crystal	symmetry	theory	remark	net magnetization [Bohr magnetons per atom]
MoHfB$_{4}$	No. 191	DFT-r2SCAN	-	0.00
BeN$_{3}$Cl	No. 13	DFT-r2SCAN	-	0.00
holmium palladium germanide HoPd2Ge2	P4/nmm	DFT-r2SCAN	4f moments left out	0.00
SrCdNbN3	Cc	DFT-r2SCAN	-	0.00
hexagonal potassium lanthanum fluoride	No. 174	DFT-r2SCAN	-	0.00
Pt$_{6}$BaKGe$_{2}$	No. 107	DFT-r2SCAN	-	0.00
HfBa$_{2}$Se$_{4}$	No. 139	DFT-r2SCAN	-	0.00
La4In4TeI	P-6m2	r2SCAN+rVV10	-	0.00
CdLi$_{2}$Sb	No. 216	DFT-r2SCAN	-	0.00
MgLi$_{2}$F$_{4}$	No. 55	DFT-r2SCAN	-	0.00
WO$_{3}$ (tungsten(VI) oxide)	No. 5	r2SCAN+U	-	0.00
Ce$_{3}$BC$_{3}$	No. 123	DFT-r2SCAN	-	0.00
Al$_{2}$BaTe$_{4}$	No. 97	DFT-r2SCAN	-	0.00
NiCaSi$_{2}$	No. 63	r2SCAN+rVV10	-	0.00
Zn$_{3}$Y	No. 62	DFT-r2SCAN	-	0.00
Cu$_{2}$Ca$_{2}$P$_{2}$H	No. 187	DFT-r2SCAN	-	0.00
In$_{4}$Hg$_{7}$	No. 123	DFT-r2SCAN	-	0.00
Ga$_{3}$Cu$_{4}$Nb$_{6}$	No. 19	DFT-PBEsol	-	0.00
BaSi3	P21/m	r2SCAN+rVV10	-	0.00
Au$_{3}$Si$_{3}$P$_{5}$	No. 8	r2SCAN+rVV10	-	0.00
CuAlTe$_{2}$ (copper aluminum ditelluride)	No. 115	DFT-r2SCAN	-	0.00
ZnMgGe$_{2}$Te$_{4}$	No. 156	r2SCAN+rVV10	-	0.00
Be$_{2}$RbSb$_{2}$	No. 139	r2SCAN+rVV10	-	0.00
K$_{2}$TeS$_{2}$	No. 44	r2SCAN+rVV10	-	0.00